We ran rev-vdW-DF2 on the band of the O-C stretch of CH3 bonded to O (mixed with the bend of OH bonded to two Al and Hf; one mode per cell) at the reacting site after the step O-H* + Hf(MeCp)2Me(OMe) → O-Hf(MeCp)2(OMe)* + CH4 on hydroxylated α-Al$_{2}$O$_{3}$(0001) (15.3 bridging OH/nm²) (1.4 nm² cell) (remark: not checked against measurements; the product may have lower forms) and found that its infrared intensity (per cell, field normal to the surface) is 29 km/mol.
We ran r2SCAN on TiN (titanium mononitride) (Fm$\bar{3}$m) (under a constant hydrostatic pressure of 4 GPa, in tension along [100], other stresses relaxed, stress and strain counted from the hydrostatic state) and found that its transverse strain (along [010], at 1% tensile strain) is -0.2 %, its transverse strain (along [010], at 2.5% tensile strain) is -0.4 %, its transverse strain (along [010], at 5% tensile strain) is -0.8 % and its transverse strain (along [010], at 7.5% tensile strain) is -1.1 %.
We ran a collision-limit estimate on PBE0-D3(BJ) on the gas-phase reaction [Y(NEtMe)3]2 → 2 Y(NEtMe)3 (remark: not checked against measurements) and found that its log10 of an upper bound on the high-pressure rate constant in s⁻¹ (200 °C) is -6.9, its log10 of an upper bound on the high-pressure rate constant in s⁻¹ (300 °C) is -2.3 and its log10 of an upper bound on the high-pressure rate constant in s⁻¹ (400 °C) is 1.0.
When an O atom (bonded to 1 In, 1 Ga and 1 Zn at 1.83 to 2.04 Å) in low-density amorphous InGaZnO$_{4}$ (4.75 g/cm³) (defect-free, quenched sample 3) is calculated with r2SCAN (remark: such values missed their lab check; a learned potential made the glass), the quadrupole coupling C_Q of ¹⁷O is 5.02 MHz and the field-gradient asymmetry η is 0.32.
We ran ωB97M-V//ωB97X-D3(BJ) on gaseous AsO2Cl (name: chlorodioxoarsenic) (remark: not checked against measurements) and found that its vertical ionization energy is 12.08 eV, its adiabatic ionization energy is 11.52 eV, its vertical electron affinity is 1.40 eV, its adiabatic electron affinity is 3.05 eV and its anion vertical detachment energy is 4.15 eV.
When gaseous YH2 (name: yttrium dihydride) is calculated with binary-encounter-Bethe (BEB) theory on Hartree-Fock orbitals with an ωB97M-V threshold (remark: not checked against measurements; Hartree-Fock's electronic state may differ from DFT's), the total electron-impact ionization cross section at 50 eV is 6.98 Å², the total electron-impact ionization cross section at 70 eV is 6.69 Å², the total electron-impact ionization cross section at 100 eV is 6.04 Å², the total electron-impact ionization cross section at 200 eV is 4.38 Å², the total electron-impact ionization cross section at 500 eV is 2.42 Å² and the total electron-impact ionization cross section at 1000 eV is 1.44 Å².
When the reaction 5 TaCl5(g) + 25/3 NH3(g) → Ta5N6(s) + 7/6 N2(g) + 25 HCl(g) is calculated with RPBE//rev-vdW-DF2 (remark: this method missed its lab check, putting depositions too far uphill), the electronic reaction energy is 15.18 eV, the reaction free energy with each gas at 1 bar (200 °C) is 5.43 eV, the reaction free energy with each gas at 1 bar (300 °C) is 3.91 eV and the reaction free energy with each gas at 1 bar (400 °C) is 2.38 eV.
When bulk ZnO (P63mc) in which molybdenum occupies 2.78% of the zinc positions (impurity density 1.2×10²¹ cm⁻³) (periodic array of neutral dopants, at the undoped r2SCAN lattice, site symmetry 3m, no spin-orbit coupling) is calculated with HSE06 on r2SCAN geometries (remark: not checked against measurements), the shift of the valence band edge on doping (aligned at the host's cores) is -0.022 eV, the spectral weight kept by the valence band edge is 81 %, the share of the valence band edge on Mo is 0.1 %, the spin splitting of the valence band edge (minority minus majority) is 0.043 eV, the shift of the conduction band edge on doping (aligned at the host's cores) is -0.248 eV and the spectral weight kept by the conduction band edge is 97 %.